With HSE06, we obtain for CsKSb2S4 (C2, No. 5) a calculated band gap of 2.47 eV.

With r²SCAN, we obtain for Hf3CN (R3m, No. 160) an E_form of -1.28 eV atom⁻¹.

Calculations on BeAlAsTe (R3m, No. 160) (bands: hse06, direction: fastest, kelvin: 300, field: 100, length: 50) with ensemble Monte Carlo (on r2SCAN's valleys corrected by HSE06) yield a peak electron drift velocity of 1.23 10⁷ cm/s, a field E at which electron v_d reaches 90% of v_max of 76 kV/cm, an electron velocity roll-off from the peak field E_p to 2E_p of 11 %, a v_drift (electrons, F = 100 kV/cm) of 1.20 10⁷ cm/s, an average energy per electron in an electric field of 100 kV/cm of 0.136 eV and an average electron transit velocity for the first 50 nm traveled in a 100 kV/cm field of 1.21 10⁷ cm/s.

With r²SCAN, we obtain for VRuIr6 (Fm-3m, No. 225) a width of the photon-energy range with indefinite permittivity of 0.00 eV, a C* of 1, a L* of 87, an a* (+ red, − green) of 0.00, a b* value of -1 and a minimum plasma frequency over polarization directions of 7.50 eV.

With r²SCAN, we obtain for Tl2Ta2Si3O12 (P213) a bulk modulus B_0 of 113 GPa.

With r2SCAN+U, we obtain for Ni9O14 (R3, No. 146) a thermal-conductivity-weighted median phonon mean free path Λ_50 at 300 K (Boltzmann transport, r2SCAN with Hubbard U) of 107.4 nm and a Γ_4ph/Γ_total of heat-carrying phonons at 300 K (r2SCAN+U, BTE) of 2.1 %.

With r²SCAN, we obtain for Na4Ca4Mn8Sn3Sb5 (P4mm, No. 99) a net spin moment of 0.00 Bohr magnetons per atom.

Calculations on the (221) surface of Ag3In8Ga (C2) with r²SCAN yield a surface energy σ of 0.61 J/m^2.